Formula  Space group  Functional  Result
Ba2GdInSe5  Cmc21  r2SCAN+rVV10  mean electron effective mass 0.27 m_e
TaV5Mo2  I4/mmm  r2SCAN  states at the Fermi level 1.02 per eV per atom
Cs2LiSrCl5  Cmc21  r2SCAN+rVV10  energy above hull 38 meV/atom; cohesive energy 3.76 eV/atom; density 3.07 g/cm³
FeNi6Cu  P4/mmm  r2SCAN  states at the Fermi level per eV per atom of its element (Fe 3d) 0.33; states at the Fermi level per eV per atom of its element (Ni 3d) 0.73; states at the Fermi level per eV per atom of its element (Cu 3d) 0.34
BaAg2Se2  Pnma  HSE06  calculated band gap 1.1 eV
Ra2LaPtO6  Fm-3m  r2SCAN  permittivity at 633 nm (ε1) 3.8; permittivity at 633 nm (ε2) 0.74
Ta4CSe5  C2/m  r2SCAN  absorption of a small sphere in water (400 to 700 nm) 14 μm²/μm³; absorption of a small sphere in water (700 to 1350 nm) 4.3 μm²/μm³
Mg4BiSbN  Cmcm  r2SCAN  nearest neighbours (Mg–N) 2.13 Å; nearest neighbours (Mg–Bi) 2.96 Å; nearest neighbours (Mg–Sb) 2.98 Å
CaNi6P4  P-6m2  r2SCAN  unscreened plasma energy of free electrons 3.54 eV; least unscreened plasma energy over polarisations 3.32 eV; lowest plasmon 19.56 eV; plasmonic quality −ε1/ε2 at 633 nm 0.04; sunlight absorbed by an opaque piece 46 %; daylight through a 10 nm film 36 %
TmMn2  P6_3/mmc  r2SCAN  absorption of a small sphere in water (400 to 700 nm) 19 μm²/μm³; absorption of a small sphere in water (700 to 1350 nm) 5.3 μm²/μm³
Pt9AgGa2  P4/mmm  r2SCAN  calculated band gap 0.0 eV
Tl3Ba2PaS6  C2/m  r2SCAN+rVV10  elastic constant (C44) 17.5 GPa; elastic constant (C55) 22.5 GPa; elastic constant (C66) 18.0 GPa; elastic constant (C15) -6.3 GPa; elastic constant (C25) 7.0 GPa; elastic constant (C35) 1.0 GPa